Calculated properties

compound & case & functional & remark & intrinsic coercive field from the maximum slope of the switching path, forward [MV/cm] & ideal coercive field from the steepest point of the switching energy profile, backward [MV/cm] \\
\hline
Al–Si co-doped polar o-phase ZrO2 (Pca2_1) with Al on 6.25% and Si on 3.12% of cation sites, compensated by vacancies on 1.56% of O sites & fully relaxed, one Zr29Al2SiO63 SQS, uniform shift-across (SA) switching path through Pbcm, O passing through the cation planes & r2SCAN+rVV10 & this method missed its lab check; the polar phase is strongly distorted; real films switch at far lower fields & 13.9 & 31.9 \\